Computed values

formula & space group & case & method & result \\
\hline
LaAuAlSi₂ & I4mm, no. 107 & - & DFT (PBEsol) & mean atomic volume 19.4 Å3/atom \\
TiRuAl$_2$ & P4/mmm & - & PET-OMAD-S (machine-learned potential) & elastic stiffness c44 96.42 GPa; ν$_{VRH}$ 0.268; isotropic aggregate V$_P$ 6.321 km/s; S-wave velocity of the polycrystalline material 3.559 km/s; θ$_D$^el 481.4 K \\
Ba$_4$SbTe$_2$Cl & I4/mmm & - & DFT (PBEsol) & hole conductivity effective mass (directional harmonic mean) 0.308 m0; VRH shear modulus G 16.61 GPa; Hill-averaged Young's modulus 41.81 GPa; elastic stiffness c11 76.13 GPa; elastic stiffness c12 8.05 GPa \\
PbHgS$_2$ & Pmc2$_1$ & - & DFT (r2SCAN) & mean atomic volume 29.9 Å3/atom \\
HfCoGe2 & P4/nmm & - & DFT (LDA) & formation enthalpy -0.60 eV per atom \\
ordered Cd$_{0.2}$Zn$_{0.8}$S$_{0.4}$Te$_{0.6}$ & R3m & +1.6% biaxial strain in the (10-10) plane, other dimensions held & hybrid DFT (HSE06) & computed minimum direct band gap 1.199 eV; E(ε) − E(0) 5.142 meV per atom; avg. in-plane stress (+ = tension) 1.881 GPa \\
Ti3MoN2 & Imm2 & - & PET-OMat-S (machine-learned potential) & formation enthalpy -1.10 eV per atom \\
ZnHg3S4 & I-42m & - & DFT (PBEsol) & mean atomic volume 23.6 Å3/atom \\